Computed values

Ca₂CuFeO₃Se [P4/nmm] was studied in DFT (r2SCAN), where its ab-plane effective electron mass equals 9.1 m_e.
NbSeI₃ [C2/c] was studied in r²SCAN+rVV10, where its electron effective mass along a direction 3° from [001] equals 0.93 m_e, its electron effective mass along [010] equals 6.8 m_e and its electron mass in a direction 3° away from the perpendicular to the b–c plane equals 8.3 m_e.
Within r²SCAN+rVV10, C₁₄H₁₂N₂S₄ [P2₁/c] is found to have an electron effective mass along [010] of 4.4 m_e, an electron effective mass along a direction 5° from [001] of 6.2 m_e and an electron mass in a direction 5° away from the perpendicular to the b–c plane of 8.9 m_e.
Within r²SCAN+rVV10, C₁₄H₁₁N₃O₂S [P-1] is found to have an effective mass of electrons along the crystallographic a axis of 2.0 m_e.
Within DFT (r2SCAN), Li₂Cr₂TiS₆ [C2/m] is found to have an electron effective mass along [010] of 2.3 m_e, an electron mass in a direction 4° away from the perpendicular to the b–c plane of 2.8 m_e and an electron effective mass along a direction 4° from [001] of 6.6 m_e.
Within r²SCAN+rVV10, NaTlNpCl5 [C2/c] is found to have an electron effective mass along a direction 2° from [001] of 41 m_e.
BaS2 [Immm] was studied in r²SCAN+rVV10, where its effective mass of electrons along the crystallographic a axis equals 0.15 m_e, its electron effective mass along [010] equals 0.82 m_e and its electron effective mass along the c axis equals 27 m_e.
Within r²SCAN+rVV10, Tl₂Pb₂Te₃ [C2/m] is found to have an electron effective mass at 15° from the a axis of 0.13 m_e, a me* at 15° from the ab-plane normal of 0.17 m_e and an electron effective mass along [010] of 0.26 m_e.
Within DFT (r2SCAN), K2B10O14(OH)4·H2O [P-1] is found to have an electron effective mass at 13° from the a axis of 0.54 m_e, a me* at 13° from b of 0.58 m_e and a me* at 6° from the ab-plane normal of 0.65 m_e.
Ba(SCN)Cl·H₂O [Pnma] was studied in r²SCAN+rVV10, where its effective mass of electrons along the crystallographic a axis equals 1.6 m_e, its electron effective mass along [010] equals 2.0 m_e and its electron effective mass along the c axis equals 5.1 m_e.
Within r²SCAN+rVV10, C₆H₆N₄O₂ [P-1] is found to have an electron effective mass at 6° from the a axis of 1.6 m_e, an electron effective mass along a direction 16° from [001] of 3.7 m_e and an electron effective mass m* along a direction tilted 3° from the reciprocal axis b* of 32 m_e.
KLuPo₂ [P6₃/mmc] was studied in r²SCAN+rVV10, where its ab-plane effective electron mass equals 0.39 m_e and its electron effective mass along the c axis equals 0.75 m_e.
Within r²SCAN+rVV10, CsRbSnS₃ [C2/m] is found to have an electron effective mass along [010] of 0.50 m_e, an electron effective mass along a direction 12° from [001] of 0.57 m_e and an electron mass in a direction 12° away from the perpendicular to the b–c plane of 0.88 m_e.
Within r²SCAN+rVV10, C₆H₈N₂O₂S [P-1] is found to have an effective mass of electrons at an angle of 22° to [1−11] of 2.1 m_e, an effective mass of electrons at an angle of 18° to [011] of 3.3 m_e and an electron mass in a direction 15° away from the perpendicular to the b–c plane of 7.4 m_e.
Within r²SCAN+rVV10, LiAt·H2O [Pmma] is found to have an electron effective mass along the c axis of 0.24 m_e, an effective mass of electrons along the crystallographic a axis of 0.26 m_e and an electron effective mass along [010] of 0.34 m_e.
La2TeO5 [P21/c] was studied in DFT (r2SCAN), where its electron effective mass along the c axis equals 1.4 m_e, its electron effective mass perpendicular to the bc plane equals 3.3 m_e and its electron effective mass along [010] equals 3.9 m_e.